At the vdW-DF2 level, Hf2AlN in R3m shows a D(E) averaged from about 0.2 eV below to about 0.2 eV above E_F of 0.391 states/eV per atom and a mean carrier speed at the Fermi energy of 4.736 10⁵ m/s.
According to DFT-HSE06, TaSiGe in P3112 (-2.4% uniaxial strain along [0001]) has a D(E) averaged from about 0.2 eV below to about 0.2 eV above E_F of 0.273 states/eV per atom, a strain energy E_s of 13.19 meV/atom and a uniaxial tensile stress (negative in compression) of -11.93 GPa.